{"compound": "P2₁/m HfS₃(001) on top of Cmc2₁ Zn₂PN₃(100)", "method": "r²SCAN+rVV10 with HSE06 band edges", "valence offset (film less substrate) [eV]": -1.06, "conduction offset (film less substrate) [eV]": -3.33}
{"compound": "R-3m LiPb(01-12) on I4/mmm Pt2Si(101)", "method": "r²SCAN+rVV10", "work of separation [J/m²]": 1.92, "shortest distance across [Å]": 2.66, "contact potential [eV]": -1.18}
{"compound": "crystalline Ti₃Os on top of HfO₂, with 4.5 O/nm² at the interface", "method": "r²SCAN with HSE06 band edges", "remark": "a learned potential made the glass; doubtful", "hole barrier [eV]": 4.194}
{"compound": "crystalline Nb₃Au on top of HfSiO₄", "method": "DFT-r2SCAN", "remark": "a learned potential made the glass", "work function of the parted electrode [eV]": 4.301, "unrelaxed work of separation [J/m²]": 1.833}